Simulation summary

amorphous HfO2 with 6.7×10¹⁴ OH/cm², H2O adsorbed on a full inhibitor layer of trimethoxy(phenyl)silane (bound by SiPh(OMe)3 + H* → SiC8H11O2* + CH4O; 2.5 per nm²), supercell area of 1.19 nm² | ωB97M-V//r²SCAN+rVV10 (remark: r2SCAN+rVV10 missed its lab check on layers' densities and losses; one patch of a glass that a learned potential made) | molecular adsorption energy (negative if bound) -0.82 eV
W (110), bare, MoO2Br2 adsorbed on a full inhibitor layer of aniline (bound by aniline → C6H6N* + ½ H2; 2.7 per nm²), less one molecule per cell,, supercell area of 1.48 nm² | r²SCAN+rVV10 (remark: not checked against measurements) | molecular adsorption energy (negative if bound) -5.87 eV
Ru (0001), bare, tris(acetylacetonato)rhodium adsorbed on a full inhibitor layer of (dimethylamino)trimethylsilane (bound by SiMe3(NMe2) → SiC5H14N* + ½ H2; 1.9 per nm²), less one molecule per cell,, supercell area of 1.57 nm² | optB88-vdW//r²SCAN+rVV10 (remark: not checked against measurements) | molecular adsorption energy (negative if bound) -1.63 eV
TiN(111) with F adsorbed at full coverage in the would-be N positions of the next layer, bis(ethylcyclopentadienyl)ruthenium adsorbed, supercell area of 0.93 nm² | r²SCAN+rVV10 (remark: not checked against measurements) | molecular adsorption energy (negative if bound) -0.76 eV
Cu (111), bare, bis(acetylacetonato)dicarbonylruthenium adsorbed on a full inhibitor layer of butanethiol (bound by BuSH → C4H9S* + ½ H2; 6.1 per nm²), supercell area of 1.48 nm² | rev-vdW-DF2//r²SCAN+rVV10 (remark: not checked against measurements) | molecular adsorption energy (negative if bound) -0.36 eV
Mo (110), bare, MoCl5 adsorbed on a full inhibitor layer of benzoic acid (bound by PhCOOH → C7H5O2* + ½ H2; 2.0 per nm²), less one molecule per cell,, supercell area of 1.54 nm² | rev-vdW-DF2//r²SCAN+rVV10 (remark: not checked against measurements; the adsorbed precursor has a lower state, perhaps behind a barrier) | molecular adsorption energy (negative if bound) -6.20 eV
α-cristobalite SiO2(101) with 4.9 single silanols per nm², (cyclopentadienyl)tris(dimethylamido)hafnium adsorbed, 1.63 nm² cell | r²SCAN+rVV10 (remark: not checked against measurements) | molecular adsorption energy (negative if bound) -1.15 eV
a-Al2O3 at 7.2 OH nm⁻² with surface-bound O-Ru(EtCp)* from the Ru(EtCp)(dmpd) + O-H* ligand-exchange step with Hdmpd elimination, H2 adsorbed, supercell area of 1.11 nm² | r²SCAN+rVV10 (remark: not checked against measurements; a bond of the adsorbed molecule is much longer than in the gas; one patch of a glass that a learned potential made; the slab has a lower form) | molecular adsorption energy (negative if bound) -0.22 eV
disordered RuO2 layer on Ru(0001), with 3.8 OH per nm² (a model of ruthenium's native oxide), bis(ethylcyclopentadienyl)ruthenium adsorbed on a full inhibitor layer of bis(dimethylamino)dimethylsilane (bound by SiMe2(NMe2)2 + H* → SiC4H12N* + C2H7N; 1.9 per nm²), 1.57 nm² cell | r²SCAN+rVV10 (remark: not checked against measurements; one patch of a glass that a learned potential made) | molecular adsorption energy (negative if bound) -0.83 eV
amorphous Si3N4 with surface densities of 4.3 NH2 and 4.3 NH per nm², tricarbonyl(trimethylenemethane)ruthenium adsorbed on a full inhibitor layer of phenol (bound by phenol → C6H5O* + H*; 1.7 per nm²), less one molecule per cell,, supercell area of 1.16 nm² | optB88-vdW//r²SCAN+rVV10 (remark: not checked against measurements; one patch of a glass that a learned potential made; the slab has a lower form) | molecular adsorption energy (negative if bound) -0.93 eV
bare cubic-phase TaN(100) with a distortion, MoCl5 adsorbed on a full inhibitor layer of 3-hexyne (bound by hexyne → C6H9* + ½ H2; 3.2 per nm²), less one molecule per cell,, supercell area of 1.54 nm² | rev-vdW-DF2//r²SCAN+rVV10 (remark: not checked against measurements; its electronic state is in doubt; the ideal slab's distortion is peculiar to this cell) | molecular adsorption energy (negative if bound) -5.80 eV
amorphous MoO3 with 4.1 OH per nm² (a model of molybdenum's native oxide), carrying the product of Ru(chd)(CO)3 → Ru(chd)(CO)2* + CO, H2 adsorbed, supercell area of 1.46 nm² | optB88-vdW//r²SCAN+rVV10 (remark: not checked against measurements; one patch of a glass that a learned potential made; the precursor's own reaction is doubtful) | molecular adsorption energy (negative if bound) -0.09 eV
(2×1)-reconstructed Si(100) with each dimer capped by one NH2 and one H (NH2 groups all on the same side of the row), (cyclopentadienyl)tris(dimethylamido)hafnium adsorbed, supercell area of 1.18 nm² | HSE06-D3(BJ)//r²SCAN+rVV10 (remark: not checked against measurements) | molecular adsorption energy (negative if bound) -0.82 eV
bare NiAl(110), tricarbonyl(trimethylenemethane)ruthenium adsorbed, 0.92 nm² cell | r²SCAN+rVV10 (remark: not checked against measurements; the adsorbed molecule has a nearly broken bond) | molecular adsorption energy (negative if bound) -1.71 eV
amorphous Ta2O5 with adsorbed O-Mo(PhEt)(PhEt·H)* (OH density 4.7 per nm²) from the addition of bis(ethylbenzene)molybdenum to O-H* with no gas-phase byproduct, H2 adsorbed, supercell area of 1.27 nm² | HSE06-D3(BJ)//r²SCAN+rVV10 (remark: not checked against measurements; includes a rearrangement of the surface; one patch of a glass that a learned potential made; the precursor's own reaction is doubtful; the slab has a lower form) | molecular adsorption energy (negative if bound) -0.21 eV
hydrogen-passivated Si0.5Ge0.5(100)-(2×1) surface with a single H on every dimer atom, MoOCl4 adsorbed, supercell area of 1.22 nm² | HSE06-D3(BJ)//r²SCAN+rVV10 (remark: not checked against measurements; an electron probably moves on adsorption; its electronic state is in doubt; one random arrangement of the alloy) | molecular adsorption energy (negative if bound) -1.01 eV